Formula & Space group & expt. & Method & Remark & Magnetic moment per atom [Bohr magnetons per atom] \\
\hline
Mn$_5$AgGe$_4$ & P2$_1$/m & - & DFT (r2SCAN) & - & 1.8 \\
Mn$_3$Si$_6$O$_{16}$ & P$\bar{1}$ & - & r²SCAN+U+rVV10 & - & 0.0 \\
Tl$_2$MoO$_6$ & C2/c & - & DFT (r2SCAN) & - & 0.0 \\
Bi2Sn3Te2S4 & R-3m & - & r²SCAN+rVV10 & - & 0.0 \\
YCu3Ge2 & Cmcm & - & DFT (r2SCAN) & - & 0.0 \\
Y$_2$Mn$_3$P$_4$ & P$\bar{3}$m1 & - & r²SCAN+rVV10 & - & 0.0 \\
HgZn$_2$O$_3$ & Pmn2$_1$ & - & r²SCAN+rVV10 & - & 0.0 \\
NbMnSi & Pnma & - & DFT (r2SCAN) & - & 0.7 \\
Mg3Ta2N4 & P63/mmc & - & DFT (r2SCAN) & the magnetic order is undecided & 0.1 \\
Mn$_2$Sn & P6$_3$/mmc & saturation moment per atom 0.9 μB & DFT (r2SCAN) & - & 0.0 \\
Ag$_6$SnF$_{12}$ & R$\bar{3}$ & - & DFT (r2SCAN) & the magnetic order is undecided & 0.1 \\
GeTcO4 & Cmmm & - & hybrid DFT (HSE06) & - & 0.0 \\
Pa$_2$CrSi$_2$ & C2/c & - & DFT (r2SCAN) & - & 0.0 \\
copper zirconate & Pnma & - & DFT (r2SCAN) & - & 0.0 \\
LiSc4AlSe8 & F-43m & - & DFT (r2SCAN) & - & 0.0 \\
PtSnS$_2$ & C2/c & - & r²SCAN+rVV10 & - & 0.0 \\